r2SCAN+rVV10 predicts that ordered Hf0.6Zr0.4S1.8Te0.2 in Cm (remark: doubtful: it includes the strain energy of another functional's geometry) has a ΔH_f of -1.78 eV atom⁻¹.

r2SCAN meta-GGA predicts that a neutral boron interstitial in ScV2B6 in P6/mmm (27 atoms per supercell, pure elements as reference) has a ΔE_f of 3.70 eV.

MACE-MPA-0 (machine-learned potential) predicts that ordered Hf0.5Zr0.25Ti0.25Si2 in C222 has a ΔH_f of -0.49 eV atom⁻¹.

r2SCAN+D4 gives ordered As2Te1.5S1.5 in Cm a directionally averaged hole effective mass (harmonic mean) of 0.682 m0.